DFT results

Ba3SiP3 (Cmce) was studied in r2SCAN+rVV10, where its atomic volume equals 29 Å3/atom.
Within DFT-r2SCAN, Y5In2Ga2 (Cmce) is found to have an atomic volume of 27 Å3/atom.
In experiments on Cr5B3 (I4/mcm), the formation enthalpy is -0.3225 eV/atom (tetragonal, 298 K). Cr$_5$B$_3$ (I4/mcm) was studied in DFT-r2SCAN, where its E$_{form}$ equals -0.3 eV per atom.
Within DFT-r2SCAN, TiIrAu (C2/m) is found to have an average atomic basin volume of titanium from Bader analysis of 9.2 Å3, an average atomic basin volume of iridium from Bader analysis of 18.4 Å3 and an average atomic basin volume of gold from Bader analysis of 19.9 Å3.
Within DFT-r2SCAN, BaPdPtSn (R3m) is found to have a ρλ along the worst axis of 103 ×10⁻¹⁶ Ω m².
Within DFT-r2SCAN, Au$_8$Al$_2$Ge (C2/m) is found to have an Au 5d partial density of states at the Fermi level per eV per Au atom of 0.075, an Al 3p partial density of states at the Fermi level per eV per Al atom of 0.28, a Ge 4s partial density of states at the Fermi level per eV per Ge atom of 0.090 and a Ge 4p partial density of states at the Fermi level per eV per Ge atom of 0.43.
ordered CsBr$_{0.75}$Cl$_{0.25}$ (Cmmm) was studied in DFT-HSE06, where its calculated E$_{gap}$ equals 5.7 eV.
Sc$_2$MgRh$_5$Si$_2$ (P4/mbm) was studied in DFT-r2SCAN, where its atomic volume equals 15 Å3/atom.
Within r2SCAN+U, NaCoCl$_4$ (P$\bar{1}$) is found to have an E$_{form}$ of -1.1 eV per atom.
NbMn4Zn (F-43m) was studied in DFT-r2SCAN, where its electric field gradient (EFG) V$_{zz}$ at niobium nuclei equals -3.26 ×10²¹ V/m², its EFG asymmetry parameter η at the Nb site equals 0.00, its size of the Nb NMR quadrupolar coupling C$_Q$ equals 25.2 MHz, its highest-frequency Nb NQR line equals 4.20 MHz, its electric field gradient (EFG) V$_{zz}$ at manganese nuclei equals -3.58 ×10²¹ V/m² and its EFG asymmetry parameter η at the Mn site equals 0.70.
Tb$_3$CuAl$_3$Ge$_2$ (P$\bar{6}$2m) was studied in DFT-r2SCAN, where its wavelength of the reflectance dip equals 530 nm and its reflectivity at the dip wavelength equals 50 %.
Within r2SCAN+U, Ra$_2$CuV$_2$F$_{12}$ (P1) is found to have an electron effective mass m$_n$* (density of states) of 19 m0, an electron effective density of states (Nc) at 300 K of 2.1e+21 per cm³, an energy distance to the next-lowest conduction band with the same spin orientation of 0.58 eV, a hole DOS mass m$_{dh}$ of 30 m0, an effective density of states for holes at T = 300 K of 4e+21 per cm³ and a ΔE to next VB (same spin) of 0.13 eV.